| Compound | Space group | System | Functional | Remark | Result |
|---|---|---|---|---|---|
| clean RuAl(110) | - | N atom (bonded to 2 C and Si, and to Ru of the surface; one of 2 alike) of intact adsorbed SiMe2(NMe2)2, surface coverage 1.00 nm⁻² | r2SCAN ΔSCF on r2SCAN+rVV10 geometries | not checked against measurements; the hole is probably overscreened in this small cell | N 1s XPS chemical shift vs. N bonded to 2 C and Si in BDMADMS vapor with the adsorbate-free surface's work function added 0.73 eV; final-state (screening) part of the N 1s shift (relative to N bonded to 2 C and Si in gaseous SiMe2(NMe2)2, after adding the adsorbate-free surface's work function) -2.32 eV |
| bare Si(100) in the p(2×2) buckled-dimer reconstruction | - | N atom (bonded to N, and to Si of the surface) of intact adsorbed N2O, surface coverage 0.85 nm⁻² | HSE06 ΔSCF on r2SCAN+rVV10 geometries | not checked against measurements; at best metastable, as a reacted form is lower; less sure, as electrons probably drifted into a level that the hole pulls down | N 1s core-level shift (CLS) from N bonded to N in the free N<sub>2</sub>O molecule -6.30 eV |
| α-cristobalite SiO<sub>2</sub>(101) surface with 4.9 single silanol groups per nm² | - | N atom (in C4H13N2OSn; bonded to 2 C and Sn; one of 2 alike) of the adsorbed product of the step O-Sn(NMe2)3* + H2O → O-Sn(NMe2)2(OH)* + HNMe2 (earlier: Sn(NMe2)4 binds at O-H and loses NMe2 as HNMe2), surface coverage 0.61 nm⁻² | PBEsol ΔSCF on r2SCAN+rVV10 geometries | not checked against measurements; the product may have lower forms | N 1s binding energy shift with respect to N bound to 2 C and one Sn in gas-phase TDMASn 0.77 eV |
| β-Si3N4(0001) with 6.0 NH2 and 6.0 NH per nm² | - | N atom (in C7H13HfN2; bonded to 2 C and Hf; accepting an H bond from N) of the adsorbed product of the step N-Hf(C5H5)(NMe2)2* + NH3 → N-Hf(C5H5)(NH2)(NMe2)* + HNMe2 (earlier: HfCp(NMe2)3 binds at N-H and loses NMe2 as HNMe2), coverage 0.67 per nm² | r2SCAN ΔSCF on r2SCAN+rVV10 geometries | not checked against measurements; the product may have lower forms | N 1s core-level shift relative to N bonded to 2 C and one Hf in gas-phase CpHf(NMe2)3 -1.15 eV; N 1s XPS binding energy shift due to initial-state effects, relative to N attached to 2 C and Hf in HfCp(NMe2)3 precursor vapor -0.40 eV; core-hole screening contribution to the N 1s BE shift (referenced to N with 2 C and one Hf as bonded neighbors in HfCp(NMe2)3 vapor) -0.75 eV |
| adsorbate-free Ru (0001) facet | - | N atom (in C8H20N2Si; bonded to 2 C and Si, and to Ru of the surface) of reacted SiH2(NEt2)2 (split into C8H20N2Si (on Ru) and 2 × H (on Ru)), surface coverage 0.63 nm⁻² | PBEsol ΔSCF on r2SCAN+rVV10 geometries | not checked against measurements; other products may be lower | core-level N 1s binding-energy shift (relative to N bonded to 2 C and Si in gaseous SiH2(NEt2)2, after adding the adsorbate-free surface's work function) 0.42 eV |
| SiO2 on Si3N4 (model 2) | - | N atom (bonded to 4 Si at 1.80 to 2.03 Å; 2.0 Å from the defect's centre; 5.5 Å into the amorphous Si3N4 from the interface) at a Si dangling bond (backed by three N) (charge +1; 6.4 Å into the amorphous Si3N4 from the interface) in a stack | PBEsol ΔSCF on HSE06 geometries | atoms' shifts narrowly missed their lab check; one small model of the interface | N 1s chemical shift from the average binding energy in the bulk-like region of the amorphous Si<sub>3</sub>N<sub>4</sub> in the absence of the defect 1.93 eV; initial-state contribution to the N 1s core-level shift relative to the mean line position inside defect-free amorphous Si<sub>3</sub>N<sub>4</sub> 2.20 eV; screening contribution to the N 1s binding-energy shift with respect to the average inside the a-Si<sub>3</sub>N<sub>4</sub> without the defect -0.27 eV |
| gallium mononitride (GaN) | - | molybdenum incorporated on the gallium sublattice (MoGa), charge +3, atom: N with 1 Mo at 1.87 Å and 3 Ga at 2.08 Å, 1.9 Å from the defect | HSE06 ΔSCF on r2SCAN geometries | such values missed their lab check; less sure, as charge may have moved towards the hole | N 1s core-electron binding energy shift (ΔCEBE) relative to the pristine lattice 2.15 eV |
| clean (-111)-oriented monoclinic HfO<sub>2</sub> surface | - | N atom (bonded to N) of intact adsorbed N2O, surface coverage 0.76 nm⁻² | r2SCAN ΔSCF on r2SCAN+rVV10 geometries | not checked against measurements; less sure, as electrons probably drifted into a level that the hole pulls down | N 1s core-level shift (CLS) from N bonded to N in the free N<sub>2</sub>O molecule -1.09 eV; screening contribution to the N 1s binding energy shift vs. N bonded to N in gaseous N<sub>2</sub>O -2.08 eV |
| alpha-Al2O3 | R-3c | C on Al's site next to N on O's site, charge 0, atom: N with 1 C at 1.29 Å and 3 Al at 1.94 to 2.14 Å, part of the defect | r2SCAN ΔSCF | such values missed their lab check | N 1s BE shift referenced to the nitrogen-on-oxygen defect with charge -1 3.46 eV; initial-state contribution to the N 1s core-level shift relative to substitutional N on the O site in charge state -1 3.50 eV; final-state contribution to the N 1s core-level shift relative to N on the O site in charge state -1 -0.04 eV |
| pristine surface of amorphous InGaZnO<sub>4</sub> | - | N atom (in C6H18N3Ti; bonded to 2 C and Ti) of reacted Ti(NMe2)4 (split into C6H18N3Ti (on O and Zn) and C2H6N (on Ga)), surface coverage 0.86 nm⁻² | HSE06 ΔSCF on r2SCAN+rVV10 geometries | not checked against measurements; one small patch, and a learned potential made the glass; other products may be lower | shift in nitrogen 1s binding energy from that of nitrogen bonded to 2 C and Ti in gaseous tetrakis(dimethylamino)titanium 1.83 eV |
| Al<sub>0.25</sub>Ga<sub>0.75</sub>N/Si<sub>3</sub>N<sub>4</sub> heterostructure formed on the polar surfaces of Al<sub>0.25</sub>Ga<sub>0.75</sub>N | - | N atom (bonded to 3 Si at 1.71 to 1.84 Å; 5.7 Å into the amorphous Si3N4 from the interface at the metal face (0001) of Al0.25Ga0.75N) in a stack | r2SCAN ΔSCF on HSE06 geometries | atoms' shifts narrowly missed their lab check; one small model of the interface; includes this model's interface dipole | N 1s binding energy shift relative to the average inside the Al<sub>0.25</sub>Ga<sub>0.75</sub>N layer 0.24 eV |
| nitrided SiO<sub>2</sub>/Si(001) | - | N atom (bonded to 3 Si at 1.71 to 1.83 Å; 3.4 Å from the defect's centre; 0.4 Å into the amorphous SiO2 from the interface) at a Si dangling bond (backed by three Si) (charge -1; 1.0 Å into the Si from the interface) in a stack | PBEsol ΔSCF on HSE06 geometries | atoms' shifts narrowly missed their lab check; one small model of the interface | ΔE<sub>B</sub>(N 1s) relative to the same atom in the defect-free system -0.48 eV; N 1s initial-state shift referenced to the same atom without the defect -0.47 eV; ΔE<sub>B</sub>^final(N 1s), screening term only, vs. the same atom without the defect -0.01 eV |